Computed values

Calculations on SrPdBi (P63/mmc) with r²SCAN+rVV10 yield a worst-axis ρ_0λ of 32.3 ×10⁻¹⁶ Ω m² and a spin polarization P of the electric current of -4 %. With r²SCAN, we obtain for FeLa2Mg4Pt (Amm2) a worst-axis ρ_0λ of 38.7 ×10⁻¹⁶ Ω m² and a spin polarization P of the electric current of 29 %. Calculations on CaCu2Sb2 (P4/nmm) with r²SCAN yield a worst-axis ρ_0λ of 81.9 ×10⁻¹⁶ Ω m². With r²SCAN, we obtain for Pd5PtTi2 (Pbam) a worst-axis ρ_0λ of 36.7 ×10⁻¹⁶ Ω m².